{"compound": "MoH (molybdenum hydride)", "space_group": "No. 131", "method": "optB86b-vdW", "remark": "doubtful: it includes the strain energy of another functional's geometry", "ΔEf [eV/atom]": 0.17}